Simulation summary

With EAM (force field), we obtain for 4H-Ag (P63/mmc) (-2% biaxial strain in the (0001) plane) a ΔE vs. the undeformed cell of 9.259 meV/atom and a ⟨σ∥⟩ (tension positive) of -4.588 GPa.